DFT results

compound & space group & theory & calculated Eg (direct) [eV] \\
\hline
Cs2Ag3I2Br3 & C2/m & r2SCAN & 2.788 \\